Compound, System, Method, Remark, Initial-state chemical shift of the O 1s binding energy from its mean in the defect-free film [eV], "O 1s BE shift (initial state only, same atom, defective minus pristine) [eV]"
low-density non-crystalline InGaZnO4 (mass density 5.53 g/cm³), "O atom (neighbours Ga at 2.10 Å (which has 4 O), In at 2.13 Å (5 O), In at 2.13 Å (6 O), In at 2.19 Å (6 O); 3.84 Å from the defect) at interstitial H (charge -1; as H on metal; nearest metals Ga at 1.7 Å, Zn at 1.8 Å, Zn at 2.1 Å, Zn at 3.3 Å and Ga at 3.7 Å)", r²SCAN, "not checked against measurements; a learned potential made the glass; usually not the lowest form at this charge; includes a lasting rearrangement of the glass; without the cell's charged background, about 0.2 eV higher per unit of positive charge; with the core hole its sign may differ", 0.03, -0.59